Relaxed structures from a DFT study of Bi on P's site at the In core of the 30° Shockley partial in InP (F-43m)

They can include metastable forms and reference structures, such as a clean host or a free molecule. Learned potentials proposed many of the starting structures, and made any amorphous part.

The defect in the dipole's cell (BiIn288P287), relaxed in r2SCAN:
576
Lattice="22.3452 -20.4671 0.9988 21.172 20.4671 -0.9253 0 0 16.707" pbc="T T T"
P 13.019 9.765 -0.389
In 27.544 7.225 -0.256
P 27.511 9.78 -0.256
In 15.442 10.625 -0.269
In 29.907 10.642 -0.339
P 17.895 6.386 -0.228
P 25.139 6.376 -0.198
In 20.313 7.228 -0.194
P 20.286 9.782 -0.206
In 22.698 10.63 -0.201
P 15.475 13.187 -0.239
P 22.703 13.186 -0.158
In 17.9 14.037 -0.162
In 25.107 14.038 -0.195
P 25.137 16.593 -0.109
In 15.858 0.439 0.03
P 18.006 16.593 -0.043
In 20.418 17.471 -0.039
P 13.521 -0.483 0.138
In 27.953 -2.975 0.245
In 13.547 -3.038 0.292
P 32.979 -3.738 0.406
In 11.177 -6.571 0.486
In 32.949 -6.321 0.486
P 11.227 -4.055 0.495
P 8.737 -7.284 0.623
In 6.352 -3.005 0.743
In 35.424 -2.913 0.869
P 6.399 -0.442 0.877
In 4.067 0.472 0.999
P 42.981 -0.438 1.111
In 40.588 0.428 1.183
P 4.412 3.007 1.249
P 35.629 -0.381 1.282
In 6.863 3.836 1.306
P 6.925 6.393 1.421
In 35.926 3.893 1.53
P 9.979 -0.64 1.633
P 35.968 6.443 1.564
In 9.363 7.208 1.616
P 11.895 2.918 1.718
P 33.521 3.131 1.69
In 31.145 7.287 1.703
P 31.129 9.833 1.733
In 11.8 10.671 1.666
In 14.306 3.818 1.845
P 14.251 6.372 1.768
P 28.755 6.404 1.831
P 16.66 9.782 1.829
In 26.31 10.631 1.839
P 19.18 2.974 1.949
In 28.813 3.848 1.894
P 21.523 6.377 1.901
In 16.673 7.225 1.853
In 23.934 7.225 1.891
P 23.904 9.781 1.883
In 19.079 10.63 1.885
P 19.1 13.187 1.929
P 26.307 13.186 1.877
In 21.513 14.044 1.942
P 31.26 -0.448 1.97
P 26.418 2.977 1.955
In 21.592 3.823 1.963
P 21.586 16.601 2.045
In 23.992 17.471 2.009
P 24.161 -0.439 2.105
In 12.247 0.408 2.143
In 19.34 0.425 2.128
In 26.559 0.423 2.067
P 16.942 -0.432 2.18
P 19.539 -17.479 2.306
In 21.944 -16.616 2.256
P 22.01 -14.058 2.338
In 24.424 -13.208 2.343
In 21.99 -6.393 2.337
P 21.91 -3.839 2.261
P 29.223 -3.832 2.349
In 17.095 -2.984 2.295
In 24.318 -2.989 2.27
In 33.507 0.663 2.329
In 17.2 -13.192 2.402
P 17.2 -10.638 2.429
P 24.446 -10.649 2.371
In 19.608 -9.795 2.377
In 26.867 -9.804 2.415
P 19.579 -7.239 2.358
P 26.855 -7.244 2.381
In 14.75 -6.407 2.448
P 14.703 -3.851 2.407
In 31.646 -2.946 2.41
In 29.277 -6.39 2.456
In 9.967 -3.104 2.478
P 31.731 -10.684 2.56
In 12.374 -9.821 2.569
P 12.355 -7.271 2.611
P 34.169 -7.221 2.601
In 7.535 -6.436 2.719
In 36.602 -6.397 2.832
P 7.565 -3.885 2.779
In 7.832 0.432 2.805
P 36.668 -3.837 2.934
In 39.115 -3.006 3.03
P 2.986 -0.436 3.108
P 39.376 -0.456 3.245
In 0.598 0.439 3.172
In 36.982 0.375 3.359
P 8.139 2.932 3.378
P 37.101 2.96 3.578
In 10.596 3.726 3.744
P 10.588 6.309 3.727
In 34.771 7.269 3.669
In 32.375 3.987 3.805
P 32.342 6.516 3.797
In 13.005 7.211 3.833
P 13.011 9.784 3.772
In 29.925 10.658 3.834
In 27.547 7.252 3.917
P 27.521 9.805 3.92
In 15.435 10.638 3.904
P 15.46 13.201 3.934
P 15.529 2.961 3.967
P 30.027 2.976 3.959
In 17.954 3.814 4.024
In 25.207 3.83 4.033
P 17.891 6.371 3.951
P 25.146 6.386 3.977
In 20.309 7.22 3.986
P 20.292 9.777 3.972
In 22.704 10.632 3.977
P 22.722 13.191 4.017
In 17.885 14.042 4.016
In 25.13 14.052 3.982
In 30.112 0.395 4.091
P 22.806 2.974 4.059
P 17.953 16.6 4.123
P 25.207 16.614 4.064
In 20.373 17.466 4.133
P 20.57 -0.438 4.202
P 27.721 -0.446 4.187
In 15.66 0.418 4.234
In 22.961 0.423 4.181
P 23.138 -17.471 4.342
In 25.557 -16.608 4.345
In 20.701 -2.99 4.34
In 18.32 -16.628 4.402
P 25.632 -14.052 4.436
In 20.797 -13.209 4.432
P 23.204 -7.243 4.433
In 18.373 -6.398 4.448
P 18.304 -3.845 4.377
P 25.549 -3.844 4.37
In 27.969 -2.99 4.408
P 13.22 -0.439 4.368
P 18.39 -14.065 4.477
In 28.057 -13.205 4.501
P 20.812 -10.649 4.463
P 28.093 -10.643 4.515
In 15.999 -9.801 4.528
In 23.226 -9.8 4.456
P 15.971 -7.25 4.52
In 25.623 -6.4 4.458
P 33.001 -3.732 4.527
In 13.475 -2.99 4.475
P 13.599 -10.655 4.625
In 30.522 -9.793 4.627
P 30.534 -7.219 4.563
In 11.114 -6.36 4.673
In 32.957 -6.314 4.659
P 11.058 -3.769 4.69
P 8.733 -7.256 4.799
In 6.446 -2.998 4.91
In 35.463 -2.97 5.035
P 6.748 -0.439 4.999
In 4.305 0.431 5.14
In 33.589 0.654 5.128
P 42.888 -0.441 5.297
In 40.497 0.428 5.38
P 4.452 2.985 5.414
P 35.837 -0.469 5.49
In 6.889 3.82 5.463
P 6.937 6.382 5.583
In 35.95 3.894 5.681
P 35.976 6.443 5.744
In 9.368 7.207 5.784
In 11.8 10.673 5.837
P 11.842 2.882 5.923
P 33.562 3.105 5.863
P 14.237 6.347 5.937
In 31.137 7.297 5.903
P 31.126 9.841 5.915
In 14.276 3.785 6.028
In 28.8 3.852 6.015
P 28.749 6.407 5.996
In 16.66 7.214 6.024
P 16.655 9.775 5.996
In 26.309 10.625 6.02
P 19.188 2.974 6.126
P 26.408 2.977 6.123
In 21.599 3.822 6.142
P 21.526 6.376 6.08
In 23.936 7.223 6.067
P 23.903 9.778 6.063
In 19.076 10.624 6.055
P 19.103 13.182 6.093
P 26.301 13.178 6.063
In 21.516 14.043 6.109
P 31.455 -0.373 6.164
P 21.596 16.601 6.19
In 24 17.48 6.157
P 16.965 -0.441 6.28
P 24.131 -0.443 6.291
In 19.357 0.424 6.266
In 26.519 0.423 6.255
In 21.925 -16.614 6.433
P 21.902 -3.842 6.44
In 24.308 -2.993 6.433
P 19.516 -17.48 6.481
P 22.002 -14.056 6.515
In 24.416 -13.198 6.52
P 24.446 -10.641 6.547
P 19.576 -7.24 6.542
In 21.986 -6.396 6.517
P 14.705 -3.86 6.535
P 29.247 -3.81 6.515
In 17.096 -2.992 6.454
In 31.674 -2.902 6.521
In 17.205 -13.191 6.577
P 17.201 -10.637 6.613
In 19.608 -9.795 6.557
In 26.869 -9.795 6.594
P 26.863 -7.235 6.557
In 14.756 -6.415 6.606
In 29.287 -6.373 6.628
In 12.104 0.399 6.563
P 31.732 -10.685 6.733
In 12.373 -9.825 6.705
P 12.358 -7.277 6.7
P 34.164 -7.219 6.778
In 7.529 -6.452 6.909
In 9.931 -3.104 6.92
In 36.599 -6.402 7.023
P 7.533 -3.905 7.002
P 36.649 -3.843 7.146
In 39.091 -2.993 7.215
P 3.015 -0.425 7.191
In 7.686 0.447 7.233
In 0.619 0.439 7.28
P 39.313 -0.44 7.47
In 36.919 0.453 7.61
P 8.094 2.965 7.58
P 9.935 -0.631 7.745
P 37.099 3.008 7.765
In 34.759 7.284 7.842
In 10.563 3.74 7.94
P 10.578 6.317 7.904
P 13.021 9.762 7.928
In 32.365 3.901 7.957
P 32.352 6.456 7.964
In 13.004 7.197 8.002
In 29.908 10.641 8.016
P 15.556 2.971 8.14
P 29.983 3.037 8.113
P 17.895 6.387 8.126
In 27.546 7.223 8.099
P 20.285 9.783 8.15
P 27.511 9.778 8.1
In 15.441 10.629 8.077
P 15.474 13.19 8.107
In 30.141 0.499 8.165
P 22.808 2.968 8.241
In 17.967 3.835 8.195
In 25.214 3.821 8.214
P 25.14 6.376 8.158
In 20.313 7.228 8.162
In 22.698 10.63 8.154
P 22.702 13.186 8.195
In 17.9 14.039 8.182
In 25.107 14.038 8.159
P 25.137 16.593 8.244
P 27.763 -0.428 8.322
P 18.007 16.595 8.259
In 20.42 17.471 8.293
P 20.528 -0.434 8.39
In 15.859 0.438 8.386
In 22.932 0.414 8.371
P 23.144 -17.472 8.504
In 25.565 -16.612 8.501
P 25.53 -3.844 8.531
In 20.693 -2.986 8.52
In 27.934 -2.978 8.544
P 13.522 -0.483 8.492
In 18.33 -16.619 8.586
P 25.634 -14.056 8.6
In 20.798 -13.207 8.612
P 20.815 -10.649 8.64
In 23.227 -9.8 8.634
P 23.208 -7.244 8.609
In 18.36 -6.393 8.628
In 25.625 -6.399 8.632
P 18.288 -3.836 8.558
P 32.978 -3.736 8.647
In 13.548 -3.038 8.648
P 18.392 -14.059 8.656
In 28.062 -13.221 8.667
P 28.093 -10.656 8.689
In 15.983 -9.796 8.706
P 15.952 -7.24 8.701
P 30.529 -7.23 8.736
P 13.572 -10.627 8.802
In 30.521 -9.806 8.804
In 11.176 -6.571 8.841
In 32.946 -6.32 8.837
P 11.227 -4.055 8.851
P 8.738 -7.284 8.978
In 6.353 -3.006 9.096
In 35.418 -2.918 9.225
P 6.399 -0.443 9.229
In 4.066 0.469 9.35
P 42.976 -0.438 9.456
In 40.581 0.427 9.524
P 35.626 -0.388 9.648
P 4.41 3.003 9.601
In 6.862 3.831 9.659
P 6.922 6.385 9.774
In 35.923 3.893 9.87
P 35.967 6.443 9.913
P 9.979 -0.64 9.987
P 33.522 3.121 10.049
In 9.361 7.198 9.967
In 11.813 10.63 9.995
P 11.893 2.918 10.07
P 14.247 6.375 10.115
In 31.146 7.284 10.059
P 31.13 9.831 10.087
In 14.304 3.82 10.195
In 28.82 3.832 10.241
P 28.759 6.392 10.182
In 16.67 7.227 10.204
In 23.934 7.224 10.246
P 16.656 9.784 10.178
P 23.903 9.781 10.239
In 19.075 10.634 10.237
In 26.31 10.629 10.195
P 26.306 13.185 10.233
P 31.218 -0.363 10.287
P 19.181 2.975 10.304
P 26.422 2.972 10.306
In 21.594 3.822 10.319
P 21.523 6.377 10.257
P 19.096 13.192 10.278
In 21.51 14.046 10.293
In 26.568 0.418 10.412
P 21.579 16.604 10.387
In 23.987 17.47 10.359
In 31.489 -2.863 10.5
P 16.943 -0.43 10.536
P 24.168 -0.441 10.456
In 12.247 0.408 10.496
In 19.343 0.426 10.484
In 21.941 -16.618 10.606
P 21.918 -3.839 10.613
In 24.329 -2.992 10.618
P 19.536 -17.48 10.653
P 22.006 -14.06 10.69
In 24.421 -13.212 10.695
P 24.441 -10.653 10.724
In 19.608 -9.795 10.73
P 26.849 -7.251 10.734
P 19.58 -7.24 10.711
In 21.991 -6.394 10.69
P 29.144 -3.847 10.661
In 17.098 -2.983 10.651
In 33.505 0.649 10.692
In 17.199 -13.193 10.753
P 17.2 -10.639 10.781
In 26.861 -9.81 10.767
In 14.751 -6.407 10.803
In 29.275 -6.406 10.801
P 14.706 -3.851 10.762
In 9.965 -3.105 10.833
P 31.73 -10.696 10.912
In 12.374 -9.822 10.923
P 34.188 -7.274 10.923
P 12.356 -7.271 10.966
In 7.534 -6.437 11.074
P 7.563 -3.885 11.134
In 36.607 -6.401 11.188
In 7.83 0.429 11.159
P 36.735 -3.838 11.26
In 39.168 -3.01 11.35
P 2.983 -0.438 11.459
In 0.594 0.435 11.52
P 39.389 -0.457 11.595
In 37.009 0.407 11.696
P 8.137 2.928 11.732
P 37.108 2.983 11.921
In 34.773 7.267 12.022
In 10.595 3.722 12.098
P 10.586 6.304 12.081
P 13.009 9.774 12.126
In 32.381 3.982 12.165
P 32.344 6.511 12.152
In 13.005 7.203 12.187
In 29.925 10.657 12.187
P 15.526 2.966 12.321
P 30.03 2.979 12.318
P 17.887 6.373 12.304
P 25.149 6.381 12.331
In 20.306 7.223 12.339
In 27.552 7.242 12.27
P 20.287 9.781 12.325
P 27.522 9.797 12.274
In 15.432 10.631 12.258
In 22.7 10.634 12.33
P 15.465 13.196 12.286
In 25.126 14.053 12.335
P 22.811 2.971 12.413
In 17.952 3.817 12.377
In 25.214 3.824 12.387
P 22.717 13.194 12.37
In 17.889 14.046 12.369
P 25.198 16.615 12.419
P 27.72 -0.445 12.543
In 22.97 0.419 12.536
In 30.108 0.4 12.469
P 17.963 16.604 12.475
In 20.381 17.465 12.487
P 20.577 -0.439 12.556
In 15.659 0.422 12.587
P 23.132 -17.475 12.693
In 25.551 -16.617 12.697
P 18.312 -3.843 12.731
P 25.552 -3.846 12.725
In 20.712 -2.99 12.696
P 13.22 -0.438 12.722
In 18.329 -16.619 12.751
P 18.392 -14.058 12.829
P 25.622 -14.063 12.788
In 20.8 -13.206 12.785
P 20.812 -10.647 12.817
In 23.226 -9.8 12.81
P 23.205 -7.243 12.787
In 18.375 -6.397 12.802
In 25.624 -6.402 12.812
Bi 33.035 -3.676 12.803
In 13.475 -2.989 12.829
In 27.97 -2.984 12.766
In 28.046 -13.225 12.854
P 28.071 -10.668 12.868
In 16 -9.802 12.882
P 30.499 -7.273 12.917
P 15.973 -7.25 12.873
P 13.601 -10.657 12.978
In 30.497 -9.835 12.981
In 32.956 -6.511 13.018
In 11.114 -6.362 13.027
P 11.058 -3.77 13.044
P 8.732 -7.257 13.153
In 6.439 -2.999 13.264
In 35.725 -2.894 13.428
P 6.745 -0.44 13.353
In 4.3 0.428 13.493
In 33.593 0.623 13.495
P 42.895 -0.442 13.651
In 40.507 0.432 13.732
P 4.448 2.982 13.768
In 6.886 3.814 13.818
P 35.899 -0.395 13.854
P 6.933 6.375 13.937
In 35.953 3.89 14.036
P 35.977 6.441 14.098
In 9.365 7.198 14.14
P 33.568 3.088 14.217
In 11.808 10.633 14.213
P 11.841 2.883 14.278
P 14.232 6.352 14.299
In 31.138 7.297 14.256
P 31.127 9.841 14.268
In 14.274 3.789 14.384
In 28.807 3.843 14.383
P 21.525 6.376 14.43
P 28.752 6.401 14.353
In 16.658 7.214 14.38
In 23.936 7.222 14.418
P 16.651 9.775 14.353
P 23.902 9.778 14.414
In 19.072 10.627 14.411
In 26.309 10.624 14.37
P 26.299 13.177 14.415
P 19.188 2.974 14.477
P 26.413 2.973 14.481
In 21.599 3.822 14.493
P 19.1 13.185 14.45
In 21.514 14.045 14.465
In 23.994 17.48 14.516
P 16.966 -0.44 14.631
P 24.14 -0.445 14.65
P 31.439 -0.338 14.565
In 19.359 0.424 14.617
In 26.529 0.419 14.622
P 21.587 16.604 14.555
P 19.517 -17.476 14.833
In 21.926 -16.614 14.787
P 21.914 -3.841 14.798
In 17.098 -2.992 14.806
In 24.325 -2.995 14.798
P 22.001 -14.056 14.869
In 17.206 -13.19 14.931
In 24.415 -13.199 14.874
P 24.443 -10.642 14.902
In 19.61 -9.794 14.911
In 26.865 -9.798 14.949
P 19.578 -7.238 14.896
P 26.862 -7.237 14.912
In 21.989 -6.395 14.872
P 14.707 -3.86 14.887
P 29.205 -3.814 14.9
In 12.103 0.4 14.917
P 17.202 -10.636 14.967
In 14.756 -6.415 14.959
In 29.29 -6.379 14.988
P 31.729 -10.698 15.089
In 12.374 -9.827 15.058
P 12.359 -7.278 15.054
In 31.589 -2.85 15.059
P 34.18 -7.271 15.164
In 7.528 -6.452 15.262
In 9.928 -3.103 15.272
In 36.606 -6.415 15.374
P 7.53 -3.905 15.355
P 3.015 -0.425 15.548
P 36.725 -3.858 15.552
In 39.148 -2.993 15.6
In 0.62 0.439 15.638
In 7.685 0.447 15.587
P 39.339 -0.437 15.83
P 8.093 2.965 15.935
In 36.96 0.485 15.985
P 9.934 -0.631 16.097
P 37.112 3.034 16.128
In 34.761 7.281 16.196
In 10.563 3.741 16.296
In 32.368 3.903 16.303
P 10.578 6.317 16.262
P 32.353 6.458 16.315
In 13.003 7.199 16.371
P 15.555 2.971 16.493
P 29.987 3.038 16.491
In 17.967 3.835 16.548
In 30.149 0.498 16.583
P 22.807 2.968 16.593
In 25.212 3.821 16.568
P 20.528 -0.434 16.742
P 27.769 -0.428 16.697
In 22.931 0.415 16.724
P 23.143 -17.472 16.859
In 18.343 -16.609 16.944
In 25.565 -16.612 16.855
P 18.288 -3.836 16.91
P 25.543 -3.839 16.909
In 20.693 -2.985 16.872
P 18.398 -14.051 17.011
P 25.634 -14.055 16.954
In 20.804 -13.202 16.966
In 28.063 -13.22 17.02
P 28.093 -10.655 17.042
P 20.818 -10.645 16.995
In 23.23 -9.797 16.99
P 23.211 -7.241 16.964
In 18.36 -6.392 16.981
In 25.628 -6.395 16.988
In 15.984 -9.796 17.06
P 15.953 -7.24 17.054
P 30.529 -7.227 17.096
P 13.574 -10.629 17.156
In 30.52 -9.802 17.155
